Calculated properties

cyclo[CH2CH2CHCHCH] adsorbed on the Al-terminated (001) surface of θ-CuAl2 by rev-vdW-DF2 → d(C_ads–Al_surf), shortest 2.01 Å, longest intra-adsorbate C-C bond length 1.56 Å